DFT results

| compound | system | functional | remark | result |
|---|---|---|---|---|
| methyl-terminated amorphous SiO$_{2}$ with residual OH (2.8 Si-CH$_{3}$ and 1.4 OH per nm²), a model of SiOCH | reaction [C2H3O2]* + Ru(PhEt)(Et-chd) → [C2H3O2]Ru(PhEt)* + Et-chd (Ru(PhEt)(Et-chd) = (1-ethyl-1,4-cyclohexadiene)(ethylbenzene)ruthenium) at a full inhibitor layer of acetic acid (bound by AcOH + OH* → C2H3O2* + H2O; 0.7 per nm²), 1.45 nm² cell, gas at 10 Pa | transition-state theory on optB88-vdW//r2SCAN+rVV10 | not checked against measurements; crowded by its periodic images; no saddle was found; one patch of a glass that a learned potential made; the products lie above the transition state; the slab may have a lower form; with estimated vibrations | log10 of the net rate per site in s⁻¹, ignoring competing reactions (150 °C) -29.8; log10 of the net rate per site in s⁻¹, ignoring competing reactions (250 °C) -24.1; log10 of the net rate per site in s⁻¹, ignoring competing reactions (350 °C) -20.2 |
| amorphous Si3N4 with 4.3 NH2 and 4.3 NH per nm² | reaction Ru(tmm)(CO)3 → Ru(tmm)(CO)2* + CO (Ru(tmm)(CO)3 = tricarbonyl(trimethylenemethane)ruthenium) at a full inhibitor layer of benzotriazole (bound by benzotriazole + NH2* → C6H4N3* + NH3; 3.4 per nm²), 1.16 nm² cell, gas at 10 Pa | transition-state theory on optB88-vdW//r2SCAN+rVV10 | not checked against measurements; from a constrained structure, not a true saddle; its edge-sharing tetrahedra may be unusually reactive; one patch of a glass that a learned potential made; the final products' energy is unknown; the slab has a lower form; with estimated vibrations | log10 of the net rate per site in s⁻¹, ignoring competing reactions (150 °C) -34.4; log10 of the net rate per site in s⁻¹, ignoring competing reactions (250 °C) -27.9; log10 of the net rate per site in s⁻¹, ignoring competing reactions (350 °C) -23.4 |
| Ru(0001) (clean surface) | reaction [C2H3O2]* + Ru(cymene)(chd) → [C2H3O2]Ru(cymene)* + chd (Ru(cymene)(chd) = (1,3-cyclohexadiene)(p-cymene)ruthenium) at a full inhibitor layer of acetic acid (bound by AcOH → C2H3O2* + ½ H2; 7.6 per nm²), less one molecule per cell,, 1.57 nm² cell, gas at 10 Pa | transition-state theory on r2SCAN+rVV10 | not checked against measurements; a spectator ligand has slipped on or left its metal; an unconfirmed saddle; with estimated vibrations | log10 of the net rate per site in s⁻¹, ignoring competing reactions (150 °C) -29.1; log10 of the net rate per site in s⁻¹, ignoring competing reactions (250 °C) -23.6; log10 of the net rate per site in s⁻¹, ignoring competing reactions (350 °C) -19.9 |
| amorphous Al$_{2}$O$_{3}$ with 7.2×10¹⁴ OH/cm² | reaction O-[C3H9Si]* + MoOCl4 → O-MoCl4(O[C3H9Si])* at a full inhibitor layer of (dimethylamino)trimethylsilane (bound by SiMe3(NMe2) + H* → SiC3H9* + C2H7N; 2.7 per nm²), 1.11 nm² cell, gas at 10 Pa | transition-state theory on r2SCAN+rVV10 | not checked against measurements; an unconfirmed saddle; one patch of a glass that a learned potential made; the product can fall back, so it assumes a further step that takes 1 s; the slab has a lower form; with estimated vibrations | log10 of the net rate per site in s⁻¹, ignoring competing reactions (250 °C) -10.3; log10 of the net rate per site in s⁻¹, ignoring competing reactions (400 °C) -8.2; log10 of the net rate per site in s⁻¹, ignoring competing reactions (550 °C) -8.1 |
| W(110) (clean surface) | reaction Hf(NEtMe)4 → C12H31HfN4* + H* (by C-H scission; Hf(NEtMe)4 = tetrakis(ethylmethylamido)hafnium) at a full inhibitor layer of 3-hexyne (bound by hexyne → C6H9* + ½ H2; 3.4 per nm²), 1.48 nm² cell, gas at 10 Pa | transition-state theory on rev-vdW-DF2//r2SCAN+rVV10 | not checked against measurements; assumes that the H is carried off; with estimated vibrations | log10 of the net rate per site in s⁻¹, ignoring competing reactions (150 °C) -23.1; log10 of the net rate per site in s⁻¹, ignoring competing reactions (250 °C) -20.1; log10 of the net rate per site in s⁻¹, ignoring competing reactions (350 °C) -18.0 |
| Cu(111) (clean surface) | reaction [C2H5S]* + Hf(NMe2)4 → NMe2* + [C2H5S]Hf(NMe2)3 (Hf(NMe2)4 = tetrakis(dimethylamido)hafnium) at a full inhibitor layer of ethanethiol (bound by EtSH → C2H5S* + ½ H2; 6.1 per nm²), 1.48 nm² cell, gas at 10 Pa | transition-state theory on rev-vdW-DF2//r2SCAN+rVV10 | not checked against measurements; a higher saddle may lie on the way; a surface atom is drawn up, over an unknown barrier; an inhibitor lifts off the surface, over an unknown barrier; from a constrained structure, not a true saddle; includes a rearrangement of the surface; the top may be a constrained point on the way into the layer; with estimated vibrations | log10 of the net rate per site in s⁻¹, ignoring competing reactions (150 °C) -33.5; log10 of the net rate per site in s⁻¹, ignoring competing reactions (250 °C) -28.1; log10 of the net rate per site in s⁻¹, ignoring competing reactions (350 °C) -24.5 |
| amorphous HfO2 with 6.7 OH per nm² | reaction HfCl4 → HfCl3* + Cl* at a full inhibitor layer of hexanethiol (bound by HexSH + OH* → C6H13S* + H2O; 4.2 per nm²), less one molecule per cell,, 1.19 nm² cell, gas at 10 Pa | transition-state theory on r2SCAN+rVV10 | not checked against measurements; an unconfirmed saddle; one patch of a glass that a learned potential made; the product can fall back, so it assumes a further step that takes 1 s; with estimated vibrations | log10 of the net rate per site in s⁻¹, ignoring competing reactions (150 °C) -8.6; log10 of the net rate per site in s⁻¹, ignoring competing reactions (250 °C) -6.9; log10 of the net rate per site in s⁻¹, ignoring competing reactions (350 °C) -5.7 |